Compound & Space group & System & Functional & Remark & Result \\
\hline
ZrTi$_{2}$Ba$_{3}$O$_{9}$ & Cmmm & - & GGA-PBE & doubtful & direction-averaged hole mass m$_{h}$ (harmonic mean) 1.398 m₀ \\
Si2GeN4 & P21/m & - & GFN1-xTB (tight binding) & - & direction-averaged hole mass m$_{h}$ (harmonic mean) 2.090 m₀ \\
TiZrPb$_{2}$O$_{6}$ & Pmm2 & uniaxial strain ε = +1.5% along [100] & GGA-PBEsol & - & direction-averaged hole mass m$_{h}$ (harmonic mean) 0.517 m₀; strain-induced change in total energy 1.465 meV atom⁻¹; longitudinal stress in uniaxial tension (+) or compression (−) 2.370 GPa \\
ZrSiN2O & Cc & - & revPBE & doubtful & direction-averaged hole mass m$_{h}$ (harmonic mean) 1.966 m₀ \\
TiHfSr$_{2}$O$_{6}$ & Amm2 & +4.5% shear deformation between [001] and [100] & WC & - & direction-averaged hole mass m$_{h}$ (harmonic mean) 1.345 m₀ \\
LiNaAsPN$_{4}$ & I$\bar{4}$ & uniaxial strain ε = +1.5% along [001] & DFT-LDA & doubtful & direction-averaged hole mass m$_{h}$ (harmonic mean) 1.410 m₀ \\
Ti$_{2}$AgLaO$_{6}$ & P4/mmm & biaxially strained by +1.2% in the (001) plane & GGA-PBE & doubtful & direction-averaged hole mass m$_{h}$ (harmonic mean) 1.545 m₀ \\
SnZrS$_{2}$Se$_{2}$ & P3m1 & uniaxial strain ε = -2% along [1$\bar{1}$00] & PBE+D3(BJ) & doubtful: the gap is so narrow that the bands may be inverted & direction-averaged hole mass m$_{h}$ (harmonic mean) 0.298 m₀ \\
wurtzite BeS & - & - & WC & - & direction-averaged hole mass m$_{h}$ (harmonic mean) 0.580 m₀ \\
MoWS$_{3}$Se & P3m1 & uniaxial strain ε = -3% along [1$\bar{1}$00] & GFN1-xTB (tight binding) & - & direction-averaged hole mass m$_{h}$ (harmonic mean) 0.834 m₀; strain-induced change in total energy 8.796 meV atom⁻¹; longitudinal stress in uniaxial tension (+) or compression (−) -5.439 GPa \\
CaGeMoO$_{6}$ & P312 & - & GGA-PBE & doubtful & direction-averaged hole mass m$_{h}$ (harmonic mean) 2.477 m₀ \\
InBi$_{2}$SbTe$_{6}$ & - & two-dimensional (2D) nanosheet & GGA-PBE & - & direction-averaged hole mass m$_{h}$ (harmonic mean) 0.564 m₀ \\
Ga$_{4}$In$_{4}$P$_{5}$As$_{3}$ & Cm & +1.6% strain along [010], no Poisson relaxation & PBE+D3(BJ) & - & direction-averaged hole mass m$_{h}$ (harmonic mean) 0.090 m₀; strain-induced change in total energy 2.299 meV atom⁻¹; longitudinal stress in uniaxial tension (+) or compression (−) 1.877 GPa \\
Zr$_{2}$S$_{3}$Se & - & two-dimensional (2D) nanosheet, both in-plane lattice constants changed by +0.8% & GGA-PBEsol & doubtful & direction-averaged hole mass m$_{h}$ (harmonic mean) 1.813 m₀ \\
defect chalcopyrite Ga$_{2}$CdSe$_{4}$ & I$\bar{4}$ & biaxially strained by +3% in the (001) plane & GGA-PBEsol & doubtful & direction-averaged hole mass m$_{h}$ (harmonic mean) 0.314 m₀ \\
TaBiPb$_{2}$O$_{6}$ & I4/m & - & DFT-LDA & - & direction-averaged hole mass m$_{h}$ (harmonic mean) 0.441 m₀ \\
InZnScO$_{4}$ & R3m & biaxially strained by +2.25% in the (11$\bar{2}$0) plane, cell otherwise fixed & GGA-PBEsol & - & direction-averaged hole mass m$_{h}$ (harmonic mean) 1.934 m₀; half-trace of the in-plane stress tensor (compression negative) 6.816 GPa \\
SnGeS$_{4}$ & P$\bar{3}$m1 & - & DFT-LDA & - & direction-averaged hole mass m$_{h}$ (harmonic mean) 0.520 m₀; shear modulus (VRH average) 26.46 GPa; Young's modulus (Voigt–Reuss–Hill average) 66.19 GPa; single-crystal elastic constant C11 149.9 GPa; single-crystal elastic constant C12 44.82 GPa \\
GaIn$_{2}$P$_{2}$As & Imm2 & - & GGA-PBE & - & direction-averaged hole mass m$_{h}$ (harmonic mean) 0.121 m₀ \\
PbCdTe2 & P3m1 & - & GGA-PBE & doubtful & direction-averaged hole mass m$_{h}$ (harmonic mean) 0.519 m₀ \\
HfZr2SnO8 & C222 & - & GGA-PBEsol & doubtful & direction-averaged hole mass m$_{h}$ (harmonic mean) 2.595 m₀ \\
As$_{5}$P$_{3}$O$_{12}$ & P1 & - & PBE+D3(BJ) & doubtful & direction-averaged hole mass m$_{h}$ (harmonic mean) 4.180 m₀ \\
cubic TiBaO$_{3}$ & Pm$\bar{3}$m & uniaxial strain ε = +1% along [110] & r²SCAN & - & direction-averaged hole mass m$_{h}$ (harmonic mean) 1.127 m₀ \\
Y$_{2}$La$_{4}$O$_{9}$ & C2/m & - & GGA-PBE & doubtful & direction-averaged hole mass m$_{h}$ (harmonic mean) 1.969 m₀ \\